B1 ClLi / PBEsol / theoretical energy gap: 6.3 eV; vs measured: band gap 9.4 eV (NaCl structure)
cubic InN / PBE / theoretical energy gap: 0.0 eV; vs measured: band gap 0.61 eV (zincblende, direct)
orthorhombic intermetallic Ir5CoAl6 (010) surface (space group #65), d_slab = 12.7 Å / PBE / theoretical energy gap: 0.0 eV
rhombohedral GeSiSn2 (11-20) surface (space group #160), H-terminated 8.6 Å slab / r²SCAN / theoretical energy gap: 1.3 eV
FeCo2Pt3 (space group C2/m) / WC / theoretical energy gap: 0.0 eV
AuZr2 (space group I4/mmm) / LDA (VWN) / theoretical energy gap: 0.0 eV
zinc-blende GaN (space group #216) / r²SCAN / theoretical energy gap: 2.3 eV; vs measured: band gap 3.3 eV (zincblende, 0 K, direct)
zinc-blende MgSe (space group F-43m) / HSE06@PBE / theoretical energy gap: 3.4 eV; vs measured: band gap 4.05 eV (zinc blende, 300 K)
tetragonal niobium boride (Nb3B2) (space group #127) / rSCAN / theoretical energy gap: 0.0 eV; vs measured: band gap 0 eV (metallic, no gap)
monoclinic palladium niobium sulfide (PdNb2S6) (space group #12) / r²SCAN+D3(BJ) / theoretical energy gap: 0.0 eV
Bi4Sb2Te4S5, sheet / LAK / theoretical energy gap: 1.0 eV
alpha-cristobalite O2Si (001) surface, d_slab = 7.1 Å / PBEsol / theoretical energy gap: 3.4 eV; vs measured: bulk O2Si (phase not stated): band gap 9.0 eV (300 K)